- TaMoTe3Se, sheet: PBEsol+SOC (remark: doubtful: it includes the strain energy of another functional's geometry) energy of mixing from TaMoTe4 and TaMoSe4 as such sheets 16.91 meV/atom
- TaMoTe2Se2, 2D form: DFT (PBEsol) energy of mixing from TaMoTe4 and TaMoSe4 as such sheets 0.421 meV/atom